First-principles data

Formula & Symmetry & Case & Method & Remark & Result \\
\hline
AlN(0001), with NH2 on three in four of the top Al atoms and NH3 on the rest & - & band of the wag of NH2 bonded to Al (mixed with the torsion of NH2 bonded to Al; the 3rd highest in wavenumber of 4 such; 3 modes per cell), 1.0 nm² cell & r2SCAN+rVV10 & not checked against measurements; the slab has an unscreened polarization field & IR intensity per cell with the field normal to the surface 1.6 km/mol \\
bare C54-TiSi2(001) & - & surface Si atom (bonded to Si and 4 Ti, and to Ta of the adsorbate; 0.1 Å below the adsorbate-free surface's top heavy atom; one of 2 alike) beside reacted TaF5 (split into F4Ta (on Si and Ti) and F (on Ti)), coverage 0.64 per nm² & RPBE ΔSCF on r2SCAN+rVV10 geometries & its lab check passed, but had no case like this; the thin slab distorts; the surface is metastable, as it has a lower form; other products may be lower & Si 2p3/2 BE (vs. E$_F$, one-point calibration to experiment) 99.01 eV; XPS chemical shift of Si 2p3/2 from the substrate component -0.07 eV \\
amorphous Ga-Zn oxide (Ga:Zn = 2:1) & - & Zn atom (bonded to 4 O; 3.71 Å from the defect) at an O vacancy (charge +2; the missing O was bonded to 2 Ga and 1 Zn; nearest metals Zn at 2.6 Å, Zn at 3.0 Å, Ga at 3.1 Å, Ga at 3.2 Å and Ga at 3.6 Å) & r²SCAN & such values missed their lab check; a learned potential made the glass; the sign means little, as η is near 1 & ⁶⁷Zn quadrupolar coupling constant C_Q -12.1 MHz; asymmetry parameter of the nuclear quadrupole interaction 0.91 \\
Cu(cod) adsorbed on Al/Cu-terminated θ-CuAl2(101) & - & cod: 1,5-cyclooctadiene & RPBE//rev-vdW-DF2 & the same calculation in rev-vdW-DF2 missed its lab check & formation energy E$_f$ with respect to solid copper and gaseous CH$_4$ and H$_2$ 9.52 eV \\
amorphous In-Ga-Zn-O (In:Ga:Zn = 5:1:6) & - & In atom (with a share of the trapped electrons; neighbours O at 2.14, 2.15 and 2.20 Å; nearest metal Ga at 2.77 Å; 1.7 Å from the defect) at an O vacancy holding one H (charge -1; as H on metal; the missing O was bonded to 2 In and 1 Ga; nearest metals Ga at 1.6 Å, In at 1.7 Å, In at 2.4 Å, Zn at 3.3 Å and Zn at 3.7 Å) & r2SCAN ΔSCF & not checked against measurements; a learned potential made the glass; it may ionize in a larger cell; metals trap two of the electrons, and in HSE06 such forms are almost never as stable as charge +1; without the cell's charged background, about 0.2 eV higher per unit of positive charge & XPS chemical shift ΔE$_b$ of the In 3d level relative to its mean in the defect-free film -0.39 eV \\
antipolar orthorhombic Pbca HfO$_2$ with a strontium cation fraction of 6.25% and a compensating oxygen-vacancy concentration of 3.12% of O sites & - & epitaxial constraint: polar phase (111), biaxial strain 0%, orientation of lowest energy for this phase, 1 SQS, Hf$_{30}$Sr$_2$O$_{62}$ & r2SCAN+rVV10 & - & CN_eff(Sr) 7.1; average bond distance of Sr to its bonded neighbors 2.517 Å; CN_eff(Hf) 6.6; average bond distance of Hf to its bonded neighbors 2.127 Å; CN_eff(O) 3.3; average bond distance of O to its bonded neighbors 2.129 Å \\
dissociation of Ir(cyclo[C(CHCH$_3$)CHCHCHCH])(COD)* into Ir(COD)* and cyclo[C(CHCH$_3$)CHCHCHCH]* on the Ir(211) surface & - & cod: 1,5-cyclooctadiene & harmonic transition-state theory on RPBE//rev-vdW-DF2 & - & log10 k$_b$ (s⁻¹ per site, unit coverages) at 300 °C -5.6 \\
monoclinic ZrO2 & P21/c & La on Zr's site next to interstitial H, charge +1, spin 1/2, about C1 symmetry, nucleus: Zr with 7 O at 2.03 to 2.45 Å, 2.06 Å from the atom with the most spin & HSE06 & a lower, rearranged state exists; the isotropic part is numerically unsure by about 3 MHz; the isotropic part lacks core polarization & ⁹¹Zr principal hyperfine coupling constant of smallest magnitude 12.8 MHz; ⁹¹Zr hyperfine interaction tensor eigenvalue of second-largest magnitude 14.4 MHz; largest-magnitude principal value of the ⁹¹Zr hyperfine tensor 16.2 MHz \\